Within r2SCAN, Ru substituting for In in PtIn2 (Fm-3m) (1 in 16) is found to have a lattice constant a of 6.373 Å, a mean distance from the doped site to its 4 nearest neighbours of 2.688 Å and a change in volume per atom of -1.745 %.
A Pb substitutional on Sn (PbSn) in 4H-S<sub>2</sub>Sn (No. 186) (1 in 8) was studied in r²SCAN+rVV10, where its lattice constant a equals 3.679 Å, its lattice constant c equals 11.92 Å, its mean distance from the doped site to its 6 nearest neighbours equals 2.650 Å and its change in volume per atom equals 0.816 %.
Within r2SCAN, Te substituting for P (site 4 of 4) in Al6P4AsSb (Pm) (1 in 16) is found to have a lattice constant a of 6.923 Å, a lattice constant b of 3.987 Å, a lattice constant c of 9.788 Å, a mean distance from the doped site to its 4 nearest neighbours of 2.688 Å and a change in volume per atom of 1.254 %.
An In substitutional on Sn (InSn) (site 1 of 2) in orthorhombic ordered Sn<sub>0.75</sub>Si<sub>0.25</sub>O<sub>2</sub> (No. 71) (1 in 9) was studied in r2SCAN, where its lattice constant a equals 6.172 Å, its lattice constant b equals 6.538 Å, its lattice constant c equals 6.588 Å, its mean distance from the doped site to its 6 nearest neighbours equals 2.127 Å and its change in volume per atom equals 0.990 %.
tetragonal Al<sub>2</sub>Ru (No. 139) was studied in r2SCAN, where its lattice constant a equals 3.121 Å and its lattice constant c equals 8.447 Å.
Within r2SCAN, tetragonal CaNRhSi (No. 129) is found to have a lattice constant a of 3.888 Å and a lattice constant c of 8.271 Å.
Within r2SCAN, a Ta substitutional on Sc (TaSc) (next to 2 C and 1 N) in monoclinic CNSc<sub>4</sub>Se<sub>2</sub> (No. 10) (1 in 16) is found to have a lattice constant a of 5.976 Å, a lattice constant b of 3.452 Å, a lattice constant c of 6.404 Å, a mean distance from the doped site to its 3 nearest neighbours of 2.195 Å and a change in volume per atom of -0.786 %.
Within r2SCAN, a Ga substitutional on Si (GaSi) in monoclinic KS<sub>4</sub>SiY (No. 4) (1 in 4) is found to have a lattice constant a of 6.473 Å, a lattice constant b of 6.491 Å, a lattice constant c of 8.669 Å, a mean distance from the doped site to its 4 nearest neighbours of 2.257 Å and a change in volume per atom of -0.222 %.